{"formula": "rhombohedral Ir3Sc4", "sg": "No. 166", "xc": "SevenNet-0 (machine-learned potential)", "volume [Å³/atom]": 19.2}
{"formula": "In4Al3P6As", "sg": "R3m", "xc": "PBEsol", "remark": "doubtful", "mean electron mass [m_e]": 0.38}
{"formula": "tetragonal SnHgCuAgTe4", "sg": "No. 82", "xc": "BEEF-vdW", "calculated band gap [eV]": 0.00}
{"formula": "monoclinic Pd2Rh7Ni", "sg": "No. 5", "xc": "PBEsol", "volume [Å³/atom]": 13.4}
{"formula": "triclinic C4H10S", "sg": "No. 1", "xc": "r²SCAN+D3(BJ)", "calculated band gap [eV]": 4.42}
{"formula": "orthorhombic LuSeCl", "sg": "No. 59", "xc": "LDA (VWN)", "remark": "doubtful", "hole mass (harmonic mean over directions) [m_e]": 0.570}
{"formula": "MnRuGe", "sg": "P63/mmc", "case": "on the lattice of MnCoGe", "xc": "HSE06", "density of states within about 0.2 eV of the Fermi level [states/eV per atom]": 0.266, "spin polarisation near the Fermi level [%]": 17.73, "largest spin moment on one atom [μB]": 3.713}
{"formula": "rhombohedral InCd2SbO6", "sg": "No. 146", "case": "+0.75% axial strain in the [0001] direction", "xc": "HSE06", "mean transverse strain [%]": -0.182}